First-principles data

CdZn5S6 [R3], +1.5% uniaxial strain along [11-20] / PBEsol / mean electron effective mass: 0.16 m_e
Hf3Se7Sn2Te3 [P3m1] / SCAN+rVV10 / density of states within about 0.4 eV of the Fermi level: 0.177 states/eV per atom